{"formula": "ScPdCuSn", "sg": "F-43m", "xc": "PET-MAD-S 1.6 (machine-learned potential)", "K0 [GPa]": 109}
{"formula": "CoNiAgAl3", "sg": "I4/mmm", "xc": "GGA-PBEsol", "K0 [GPa]": 147}